BaIn2Te4 (space group I422, no. 97) by DFT-r2SCAN → total magnetic moment per atom 0.00 Bohr magnetons per atom
Lu(BF4)F2 (space group P-4m2, no. 115) by DFT-r2SCAN → total magnetic moment per atom 0.00 Bohr magnetons per atom